| compound | case | method | remark | result |
|---|---|---|---|---|
| a free-standing (111) film of 5 cation layers cut from monoclinic (P21/c) HfO2 | with 6 H2O taken up on each face per 49 Å² cell | r²SCAN on r²SCAN+rVV10 geometries | not checked against measurements; some molecules are loosely bound and turn easily; sensitive to the arrangement of H | abs. face-to-face vacuum-level offset 0.01 eV |
| a free-standing (110) film of 6 cation layers cut from tetragonal (P42/nmc) ZrO2 | indexed on a 3.6 × 3.6 × 5.2 Å cell, with 3 H2O taken up on each face per 26 Å² cell | r²SCAN+rVV10 | not checked against measurements; some molecules are loosely bound and turn easily; sensitive to the arrangement of H | abs. face-to-face vacuum-level offset 0.00 eV; IP − IP_bare (each from the bulk valence band edge and averaged over both faces) -1.91 eV |
| unsupported (100) nanosheet of 8 cation layers taken from cubic rock-salt MgO (Fm-3m) | 2×2 supercell, 2 × (NH substituted for O) per 35 Å² cell on each surface | LDA on r²SCAN+rVV10 geometries | not checked against measurements; sensitive to the arrangement of H | abs. face-to-face vacuum-level offset 0.00 eV |
| free-standing (101)-cut membrane of rutile-structured GeO2 (P42/mnm) comprising 6 cationic layers | 2×1 slab, coverage of 1 NH3 per 46 Å² on each face | LDA on r²SCAN+rVV10 geometries | not checked against measurements; sensitive to the arrangement of H | abs. face-to-face vacuum-level offset 0.00 eV |
| m-Hf0.5Zr0.5O2 (001) slab in vacuum (P21/c, 6 cation layers) | alternating Hf and Zr planes, 1 O replaced by NH per 27 Å² cell on each surface | r²SCAN+rVV10 | not checked against measurements; sensitive to the arrangement of H | abs. face-to-face vacuum-level offset 0.13 eV; IP − IP_bare (each from the bulk valence band edge and averaged over both faces) -1.00 eV |
| β-Ga2O3 film (C2/m phase, (-201) orientation, free-standing, 6 cation layers) | Miller indices referred to a 12.2 × 3.0 × 5.8 Å cell, 2×1 surface cell, 4 HF adsorbed per 45 Å² cell on each surface | PBEsol on r²SCAN+rVV10 geometries | not checked against measurements; sensitive to the arrangement of H | abs. face-to-face vacuum-level offset 0.00 eV |
| c-CeO2(110) (fluorite, Fm-3m, free-standing slab, 8 cation layers) | with 2 adsorbed HF per face in a 42 Å² surface unit cell | r²SCAN on r²SCAN+rVV10 geometries | not checked against measurements; sensitive to the arrangement of H | abs. face-to-face vacuum-level offset 1.90 eV |
| isolated TiO2(100) slab of 8 cation layers cleaved from bulk anatase (I41/amd) | 2×1 slab, coverage of 7 H2O per 72 Å² on each face | r²SCAN+rVV10 | not checked against measurements; some molecules are loosely bound and turn easily; sensitive to the arrangement of H | abs. face-to-face vacuum-level offset 0.00 eV; IP − IP_bare (each from the bulk valence band edge and averaged over both faces) -0.78 eV |
| (10-10)-cut slab of B4 (wurtzite, P63mc) GaN with 6 cationic layers and vacuum on both sides | 2×1 slab, coverage of 2 HF per 33 Å² on each face | r²SCAN on r²SCAN+rVV10 geometries | not checked against measurements; sensitive to the arrangement of H | abs. face-to-face vacuum-level offset 0.01 eV |
| free-standing (101)-cut membrane of rutile-structured SnO2 (P42/mnm) comprising 6 cationic layers | 1 substitutional (NH)_O per 27 Å² of each surface | r²SCAN on r²SCAN+rVV10 geometries | not checked against measurements; sensitive to the arrangement of H | abs. face-to-face vacuum-level offset 0.00 eV |
| (10-10)-cut slab of B4 (wurtzite, P63mc) AlN with 6 cationic layers and vacuum on both sides | 2×1 slab, coverage of 3 HF per 31 Å² on each face | r²SCAN on r²SCAN+rVV10 geometries | not checked against measurements; some molecules are loosely bound and turn easily; sensitive to the arrangement of H | abs. face-to-face vacuum-level offset 0.00 eV |
| unsupported (0001) slab of corundum-type α-Al2O3 (space group R-3c) containing 8 cation layers | indexing cell 4.8 Å × 4.8 Å × 13.0 Å, H2O uptake of 1 per 20 Å² per side | LDA on r²SCAN+rVV10 geometries | not checked against measurements; sensitive to the arrangement of H | abs. face-to-face vacuum-level offset 0.01 eV |